First-principles data

AbbA–CbbC-stacked antiparallel homobilayer of GaSe-type AlS, bottom-up stacking notation, uppercase anions by rev-vdW-DF2 (remark: not checked against measurements) → energy relative to AbbA BaaB stacking 1.49 meV per unit cell, interlayer spacing between the facing atomic planes 3.167 Å, interlayer shear mode of rigid layers 20.0 cm-1, interlayer breathing mode of rigid layers 39.6 cm-1
antiparallel bilayer of GaSe-type AlSe on GaSe in AbbA CbbC stacking, stacking sequence read from the bottom up, capital letters denote anions, lattice-matched by strain by rev-vdW-DF2 (remark: not checked against measurements; sensitive to the choice of valence shells) → energy relative to AbbA BaaB stacking -1.22 meV per unit cell, interlayer spacing between the facing atomic planes 3.224 Å
bilayer of GaSe-type In2SSe (Se-In-In-S from the bottom) on GaSe-type In2SSe (S-In-In-Se from the bottom) midway between AbbA BaaB and AbbA CbbC stacking, bottom-up stacking notation, uppercase anions by HSE06-D3(BJ) on r2SCAN+rVV10 geometries (remark: not checked against measurements; sensitive to the layer spacing, which this method didn't relax) → energy relative to AbbA BaaB stacking 23.10 meV per unit cell